Simulation summary

MS0 run on Ti₄Nb₃VN₈ (titanium niobium vanadium nitride) (Cm), zirconium replacing titanium (site 3 of 4), sublattice concentration 1/12 finished: near-Fermi-level density of states (DOS, window half-width ≈ 0.4 eV) = 0.404 states/eV per atom
HSE06 run on NbPtGe (niobium platinum germanide) (P-6m2), neutral antisite germanium on the niobium sublattice, 36 atoms/cell finished: near-Fermi-level density of states (DOS, window half-width ≈ 0.4 eV) = 0.456 states/eV per atom
PBEsol run on intermetallic Sc₃Co₂In₄ (P-6), iron replacing cobalt (6-fold site), sublattice concentration 1/6 finished: near-Fermi-level density of states (DOS, window half-width ≈ 0.4 eV) = 0.641 states/eV per atom, spin polarization near E_F = -16.72 %, cell spin magnetic moment = 2.106 μ_B, maximum atom-resolved spin moment = 1.936 μ_B
PBEsol run on ZrMnRh2 (Fm-3m), neutral Rh-on-Zr antisite, 32-atom cell finished: near-Fermi-level density of states (DOS, window half-width ≈ 0.4 eV) = 0.559 states/eV per atom, spin polarization near E_F = 3.60 %, cell spin magnetic moment = 36.87 μ_B, maximum atom-resolved spin moment = 3.884 μ_B